LaRuFeSi$_2$ (space group I$\bar{4}$m2)
functional: MACE-MPA-0 (machine-learned potential)
mean atomic volume: 17.2 Å³/atom